Computed values

Cs4H3Br (space group Pmmm) / GGA-PBEsol (remark: doubtful) / average electron effective mass 0.60 m_e
SnPdSe3 (space group C2/m) / rVV10 / average electron effective mass 0.28 m_e
CsCuS (space group Cmcm) / r²SCAN (remark: doubtful: two programs disagree under PBEsol) / average electron effective mass 0.55 m_e
MgHgZn2Se4 (space group R3m) / optB88-vdW (remark: doubtful: the gap is so narrow that the bands may be inverted) / average electron effective mass 0.05 m_e
Pb2SiS4 (space group Ama2) / DFT-LDA / average electron effective mass 0.84 m_e
PtNa2S2 (space group Immm) / GGA-PBEsol (remark: doubtful) / average electron effective mass 0.39 m_e
CuLaSeTe (space group R-3m) / r²SCAN / average electron effective mass 0.27 m_e
TaGaBa2O6 (space group Fm-3m) / mBJ / average electron effective mass 1.38 m_e